We ran DFT-r2SCAN on tetragonal In₃MnRh₄ (space group P4/mmm) and found that its mean atoms-in-molecules (AIM) charge on Mn is 0.86 e, its mean atoms-in-molecules (AIM) charge on Rh is -0.72 e and its mean atoms-in-molecules (AIM) charge on In is 0.67 e.